First-principles data

Calculations on an ultrathin sheet of SnGeS2Se2 (Pm) (2 ML) with HSE06@PBE yield a theoretical minimum direct band gap of 0.955 eV. Calculations on a neutral Te vacancy (site 2 of 3) in Mg7SeTe6 (R-3m) (supercell of 42 atoms) with DFT (PBE) yield a mean outward displacement of first-shell atoms from the defect site of 0.123 angstrom and a maximum atomic displacement in the host lattice of 0.127 angstrom. Calculations on a Nb dopant on a Ta site in TaWMoN3 (P3m1) (1/4 substitution) with DFT (PBEsol) yield a density of states within about 0.4 eV of the Fermi energy of 0.462 states/eV per atom. Calculations on CaB6 (Pm-3m) with DFT (PBEsol) (remark: doubtful: it includes the strain energy of another functional's geometry) yield an enthalpy of formation of -0.39 eV/atom. As measured, it has a formation enthalpy of -28.6 kcal/mol (298 K). Calculations on TaW2MoS8 (P1) with GFN1-xTB (tight binding) yield a cell volume per atom of 16.7 Å³ per atom. Calculations on Y4SeSTe4(100) (Imm2) (d_slab = 6.7 Å) with DFT (r2SCAN) (remark: doubtful: it includes the strain energy of another functional's geometry) yield a surface energy of 0.69 J/m^2. With hybrid DFT (HSE06), we obtain for rock-salt CsF(110) (Fm-3m) (d_slab = 12.8 Å) a theoretical minimum direct band gap of 5.695 eV. Calculations on a (110)-oriented slab of Fe (≈8 Å thick, Fe → Ru substitution at the outermost Fe sites) with DFT-LDA yield a work function of 5.55 eV.